Computed values

crystal & symmetry & system & method & remark & result \\
\hline
Pt$_{3}$Ag$_{5}$ & R$\bar{3}$m, no. 166 & - & WC & doubtful & mean density of states in a window of roughly ±0.2 eV centred on E$_{F}$ 0.391 states/eV per atom \\
SnSi$_{4}$C$_{5}$ & P3m1, no. 156 & - & GGA-PBEsol & - & Debye temperature from elastic constants 871.1 K; orientationally averaged effective hole mass (harmonic average) 0.598 mₑ \\
Ge6Si5C3 & Cm & +2% uniaxial strain along [001], other dimensions held & r²SCAN & - & mean nearest-neighbour distance 2.082 Å; distance from silicon to the closest atom in its first coordination shell 1.922 Å; longest center-to-vertex distance in the Si coordination polyhedron 2.369 Å \\
Nb$_{2}$Sn$_{3}$S$_{10}$ & C2/m, no. 12 & - & r²SCAN+D3(BJ) & - & calculated lowest direct band-gap energy E$_{dir}$ 0.325 eV \\
CoSn & Pm$\bar{3}$m, no. 221 & using the CoAl cell parameters & GGA-PBEsol & doubtful & maximum local spin moment 0.000 μB \\
Ag5Au3 & P2/m & - & r²SCAN & - & E$_{f}$ -0.05 eV per atom \\
ZrTiN$_{2}$ & Cm, no. 8 & - & r²SCAN+D3(BJ)-ATM & - & mean density of states in a window of roughly ±0.4 eV centred on E$_{F}$ 0.388 states/eV per atom; ΔE relative to the C2 configuration -7.655 meV per atom \\
Mo3Sb & Pm-3n & +3% biaxial strain in the (001) plane & r²SCAN & - & average volume per atom 17.2 Å³/atom \\
CdSn2As2 & R-3m & - & revTPSS & doubtful: it includes the strain energy of another functional's geometry & E$_{f}$ -0.10 eV per atom \\
ZnIr$_{2}$Ge & Fm$\bar{3}$m, no. 225 & - & GGA-PBEsol & - & bulk modulus K 245 GPa \\
CuHg$_{2}$AlSe$_{4}$ & Cm, no. 8 & +2% uniaxial strain parallel to [001] & PET-MAD-S 1.6 (machine-learned potential) & - & average volume per atom 25.7 Å³/atom \\
C$_{3}$H$_{7}$SbO$_{2}$ & P$\bar{1}$, no. 2 & - & r²SCAN+D3(BJ) & - & E$_{f}$ -0.29 eV per atom \\